We ran r2SCAN+U+rVV10 on Ag2 Br9 Cs3 Mn1 (P-3m1) and found that its minimum manganese–bromine bond distance d_min is 2.63 Å, its minimum silver–bromine bond distance d_min is 2.68 Å and its minimum cesium–bromine bond distance d_min is 3.79 Å.

We ran r2SCAN meta-GGA on Mg4 Sc5 Zn2 (Pbam) and found that its minimum scandium–zinc bond distance d_min is 2.79 Å, its minimum magnesium–zinc bond distance d_min is 2.83 Å and its minimum scandium–magnesium bond distance d_min is 3.09 Å.

We ran r2SCAN+rVV10 on Ag1 I6 In1 Na2 (R3) and found that its minimum silver–iodine bond distance d_min is 2.76 Å, its minimum indium–iodine bond distance d_min is 2.87 Å and its minimum sodium–iodine bond distance d_min is 3.09 Å.

When MgO (magnesia) (Ibam) is calculated with r2SCAN meta-GGA, the minimum magnesium–oxygen bond distance d_min is 1.99 Å.

We ran r2SCAN meta-GGA on Zr3Al5 (Pmmm) and found that its minimum zirconium–aluminum bond distance d_min is 2.82 Å and its minimum Al–Al interatomic distance is 2.92 Å.

We ran r2SCAN meta-GGA on Na3PaGe2S6 (C2/m) and found that its minimum protactinium–sulfur bond distance d_min is 2.65 Å, its minimum germanium–sulfur bond distance d_min is 2.71 Å and its minimum sodium–sulfur bond distance d_min is 2.88 Å.

When La2Ag3AuGa4 (P-4m2) is calculated with r2SCAN meta-GGA, the minimum silver–gallium bond distance d_min is 2.54 Å, the minimum gold–gallium bond distance d_min is 2.63 Å and the minimum lanthanum–gallium bond distance d_min is 3.39 Å.

When Ge2 Pd8 Si1 (C2/m) is calculated with r2SCAN meta-GGA, the minimum palladium–germanium bond distance d_min is 2.41 Å and the minimum palladium–silicon bond distance d_min is 2.44 Å.

When Cl6 K3 Ni1 (P4/mnc) is calculated with r2SCAN+U+rVV10, the minimum nickel–chlorine bond distance d_min is 2.23 Å and the minimum potassium–chlorine bond distance d_min is 2.98 Å.

When C₁₀H₁₄N₄O₂ (Cc) is calculated with r2SCAN+rVV10, the minimum hydrogen–oxygen bond distance d_min is 1.00 Å, the minimum hydrogen–nitrogen bond distance d_min is 1.02 Å, the minimum carbon–hydrogen bond distance d_min is 1.08 Å, the minimum carbon–oxygen bond distance d_min is 1.25 Å, the minimum carbon–nitrogen bond distance d_min is 1.36 Å and the minimum C–C interatomic distance is 1.39 Å.

We ran r2SCAN meta-GGA on C2 Ce2 W1 (P4₂/mnm) and found that its minimum tungsten–carbon bond distance d_min is 2.08 Å and its minimum cerium–carbon bond distance d_min is 2.51 Å.

We ran r2SCAN+U+rVV10 on C₄H₂₀MnN₂O₁₀S₂ (P-1) and found that its minimum hydrogen–oxygen bond distance d_min is 0.98 Å, its minimum nitrogen–hydrogen bond distance d_min is 1.05 Å, its minimum hydrogen–carbon bond distance d_min is 1.09 Å, its minimum oxygen–sulfur bond distance d_min is 1.54 Å and its minimum manganese–oxygen bond distance d_min is 2.17 Å.

When Ac1 Al1 Ir1 O6 (P312) is calculated with r2SCAN meta-GGA, the minimum aluminum–oxygen bond distance d_min is 1.91 Å, the minimum iridium–oxygen bond distance d_min is 1.93 Å and the minimum actinium–oxygen bond distance d_min is 2.52 Å.

When Gd2 O5 Te2 Ti2 (I4/mmm) is calculated with r2SCAN+rVV10, the minimum titanium–oxygen bond distance d_min is 1.79 Å, the minimum gadolinium–oxygen bond distance d_min is 2.42 Å and the minimum gadolinium–tellurium bond distance d_min is 3.11 Å.

When Cu2 Ga3 Sr2 (C2/m) is calculated with r2SCAN meta-GGA, the minimum copper–gallium bond distance d_min is 2.49 Å, the minimum Ga–Ga interatomic distance is 2.50 Å and the minimum strontium–copper bond distance d_min is 3.13 Å.

When La8GeP3Te4 (R-3m) is calculated with r2SCAN+rVV10, the minimum lanthanum–phosphorus bond distance d_min is 3.01 Å, the minimum lanthanum–germanium bond distance d_min is 3.03 Å and the minimum lanthanum–tellurium bond distance d_min is 3.26 Å.

When Ca4 Co3 In16 (P4/mmm) is calculated with r2SCAN meta-GGA, the minimum cobalt–indium bond distance d_min is 2.52 Å, the minimum In–In interatomic distance is 2.88 Å and the minimum calcium–indium bond distance d_min is 3.28 Å.

We ran r2SCAN meta-GGA on Pt5 Ta1 Ti4 (P4/mmm) and found that its minimum titanium–platinum bond distance d_min is 2.77 Å and its minimum Ta–Ta interatomic distance is 2.81 Å.

We ran r2SCAN meta-GGA on Al1 Ru2 Sc1 (P4/mmm) and found that its minimum ruthenium–aluminum bond distance d_min is 2.68 Å and its minimum scandium–ruthenium bond distance d_min is 2.68 Å.

When Sc4SnSbTe2 (P2/m) is calculated with r2SCAN+rVV10, the minimum scandium–tin bond distance d_min is 2.87 Å, the minimum scandium–antimony bond distance d_min is 2.89 Å and the minimum scandium–tellurium bond distance d_min is 2.97 Å.

We ran r2SCAN meta-GGA on Eu1 F7 Sn1 (P2₁/c) and found that its minimum tin–fluorine bond distance d_min is 1.97 Å and its minimum europium–fluorine bond distance d_min is 2.23 Å.

We ran r2SCAN+rVV10 on Tl4PbSe3 (I4/mcm) and found that its minimum thallium–selenium bond distance d_min is 2.99 Å and its minimum lead–selenium bond distance d_min is 3.15 Å.

We ran r2SCAN+U+rVV10 on NaTlFe2I8 (C2/m) and found that its minimum iron–iodine bond distance d_min is 2.54 Å, its minimum sodium–iodine bond distance d_min is 3.12 Å and its minimum thallium–iodine bond distance d_min is 3.45 Å.

We ran r2SCAN meta-GGA on Ca1 Co4 Ge2 Sn4 (I-42m) and found that its minimum cobalt–germanium bond distance d_min is 2.44 Å, its minimum cobalt–tin bond distance d_min is 2.48 Å and its minimum calcium–cobalt bond distance d_min is 2.99 Å.